compound & symmetry & system & functional & remark & result \\
\hline
gaseous RuH⁺ & - & quintet, cation of: ruthenium monohydride & ωB97M-V//ωB97X-D3(BJ) & the singlet is spin-contaminated, so the true gap may differ much; a ground state's spin is unsure & ΔE(quintet → singlet) excluding zero-point energy 0.23 eV \\
Nb substituting for Ta at a (11$\bar{2}$0)-oriented 180° domain wall in R3c LiTaO$_3$ & - & Y-wall geometry, charge state 0, defect at (0, 0, 0) in the paraelectric parent's rhombohedral setting, one defect per 81 Å² of wall area & r2SCAN+rVV10 & - & shortest Nb bond length at the most stable site at the domain wall 1.89 Å; Bader partial charge of the niobium atom at its most favorable site at the domain wall 2.90 e; d$_{min}$(Nb) in the preferred domain 1.90 Å; Bader charge on Nb in the energetically favored domain 2.90 e \\
an O vacancy near the interface of Al2O3 on GaN(0001) & - & 3.6 Å into the amorphous Al2O3 from interface 1, the Ga face, (0001), of GaN against Al2O3, at a site bonded to 3 Al & HSE06 & one site in one model; a metastable level; this method missed its lab check; includes rebonding & vertical trap level above E$_V$ of GaN, charge state 0 → +1 0.93 eV; energy gained by relaxing the defect in charge state +1 from the geometry of charge state 0 1.66 eV; mass-weighted structural difference between the equilibrium geometries in charge states +1 and 0 10.3 amu^½ Å \\
orthorhombic CaSi & Cmcm, No. 63 & Si excess of 0.2 at.% & RPBE + dilute-defect thermodynamics & the same calculation in r2SCAN missed its lab check on diffusion in compounds; a lower path may exist & effective activation energy for diffusion via Si vacancies along the b axis at 300 °C (formation + migration) 5.41 eV; effective activation energy for diffusion along b via the Ca antisite-vacancy pair at 300 °C (formation + migration) 9.07 eV; effective activation energy for diffusion along b via the Si antisite-vacancy pair at 300 °C (formation + migration) 0.90 eV; effective activation energy for divacancy-mediated diffusion along the b axis at 300 °C (formation + migration) 4.19 eV; Q$_{eff}$ for Ca interstitial-mediated diffusion, ∥ b, 300 °C (E$_f$ + E$_m$) 6.02 eV; Q$_{eff}$ for Si interstitial-mediated diffusion, ∥ b, 300 °C (E$_f$ + E$_m$) 1.89 eV \\
wz-GaN:Mg,Ti with 4.17% Mg and 4.17% Ti as percentages of all cation sites & - & zero pressure, single Ga$_{44}$Mg$_2$Ti$_2$N$_{48}$ SQS realization, uniform (no nucleation or domain walls) switching through the layered hexagonal structure & HSE06 on r2SCAN+rVV10 geometries & not checked against measurements & transition-state energy for polarization switching, relative to the initial polar state 427.1 meV per formula unit \\
decomposition of surface-bound MoF$_3$ to surface-bound MoF$_2$ and fluorine adatom on Mo(110) & - & - & RPBE//rev-vdW-DF2 & - & E$_{TS}$ − E$_{IS}$, with the adsorbed reactant as initial state 0.53 eV \\
amorphous InGaZnO4 & - & O atom (neighbours Zn at 1.97 Å (which has 4 O), Zn at 1.98 Å (5 O), Zn at 1.98 Å (4 O), Zn at 2.02 Å (4 O); 3.22 Å from the defect) at an O vacancy holding one H (charge 0; as H on metal; the missing O was bonded to 2 Ga and 1 Zn; nearest metals Ga at 1.9 Å, Zn at 2.5 Å, Ga at 2.9 Å, Ga at 3.0 Å and In at 3.6 Å) & LAK on r2SCAN geometries & a learned potential made the glass; this form is never the stable one in HSE06 & integrated s spin density within the atom's PAW sphere 0.006 electrons; p spin population ρ$_p$ inside the atom's PAW sphere 0.057 electrons \\
monoclinic ZrO2 & P21/c & interstitial Zr, charge +1, spin 1/2, about C1 symmetry, nucleus: Zr with 7 O at 2.05 to 2.28 Å, 5.32 Å from the atom with the most spin & DD-PBE0 on HSE06 geometries & hardly checked against measurements for such a metal; much of the isotropic part may be the PAW potential's error; the isotropic part is numerically unsure by about 3 MHz; the orbital term is left out, and may be large; the isotropic part lacks core polarization & ⁹¹Zr isotropic hyperfine coupling constant -6.48 MHz \\
180° DW on (31$\bar{4}$0) in wurtzite-type ZnO & - & IDB* wall with one kink per 3.5 unit cells, moving by kink propagation, -4% biaxial strain in the basal plane & r2SCAN+rVV10 & this method missed its lab check & normal expansion at the domain wall, δ$_⊥$ 10 pm \\
bare Si0.5Ge0.5(100), with buckled dimers (p(2×2)) versus amorphous SiO2 with 4.1 OH per nm² & - & initial uptake of AsH3 with no inhibitor, P$_{prec}$ = 10 Pa & transition-state theory on rev-vdW-DF2//r2SCAN+rVV10 (no better than guessing on published processes) & this method missed its lab check on sticking probabilities; first steps on ideal surfaces, not a film's selectivity; one patch of a glass that a learned potential made; the limits are for a further step that takes 1 s or no time; the slab has a lower form; this approach missed its lab check on selectivity; uptake on bare SiGe may be too low & low end of the range for log10 of the rate of uptake on bare SiGe normalised to that on SiO$_2$ at 400 °C 11.0; low end of the range for log10 of the rate of uptake on bare SiGe normalised to that on SiO$_2$ at 500 °C 7.9; low end of the range for log10 of the rate of uptake on bare SiGe normalised to that on SiO$_2$ at 600 °C 5.5; upper bound on the base-10 logarithm of the ratio of the uptake rate on adsorbate-free SiGe to that on SiO$_2$ at 400 °C 18.7; upper bound on the base-10 logarithm of the ratio of the uptake rate on adsorbate-free SiGe to that on SiO$_2$ at 500 °C 16.4; upper bound on the base-10 logarithm of the ratio of the uptake rate on adsorbate-free SiGe to that on SiO$_2$ at 600 °C 14.5 \\
gas-phase dissociation GeF4(OMe2)⁺ (in loosely held pieces) → GeF3(OMe2)⁺ + F & - & - & ωB97M-V//ωB97X-D3(BJ) & not checked against measurements & 0 K dissociation energy 2.19 eV \\
Ba-doped SrTiO$_3$ perovskite (2 Ba replacing Sr per 8 f.u.) & - & one SQS supercell, lattice and ions fully relaxed & HSE06 on r2SCAN+rVV10 geometries & not checked against measurements & excess energy over a mechanical mixture of 0.75 perovskite SrTiO$_3$ and 0.25 perovskite BaTiO$_3$ 13.2 meV per formula unit \\